Calculations on tetragonal CsMnSe<sub>2</sub> (space group I-4m2) with hybrid DFT (HSE06) yield a computed VBM–CBM gap of 0.00 eV.
Calculations on CaZnAuAl (space group Cmc21) with r2SCAN+SOC yield a near-Fermi-level density of states (DOS, window half-width ≈ 0.2 eV) of 0.365 states/eV per atom.
In the lab, BaTiO3 (perovskite, P4mm) shows a band gap of 3.3 eV (approximate). With hybrid DFT (HSE06), we obtain for orthorhombic barium titanate (space group Amm2) a computed VBM–CBM gap of 3.74 eV.
With DD-r2SCANH, we obtain for rhombohedral H<sub>2</sub>HfSe (space group R-3m) ((0001)-plane biaxial strain: -3%) a computed VBM–CBM gap of 1.11 eV.
Calculations on β-molybdenum disilicide ((10-10)-plane biaxial strain: +1.2%) with BEEF-vdW yield a lowest zone-centre optic mode frequency (negative when imaginary) of 189.3 cm⁻¹.
With TM, we obtain for HfNb3Sn2 (space group Amm2) a formation energy of -0.32 eV/atom.
With rev-vdW-DF2, we obtain for tetragonal ordered HfIn<sub>0.5</sub>Al<sub>0.5</sub> (space group I-4m2) a formation energy of -0.24 eV/atom.
With DFT (r2SCAN), we obtain for orthorhombic CsPSSe<sub>2</sub> (space group Immm) (ε_[100] = -0.8%, uniaxial) an E<sub>strained</sub> − E<sub>unstrained</sub> of 0.183 meV/atom and a uniaxial stress (+ tensile, − compressive) of -0.219 GPa.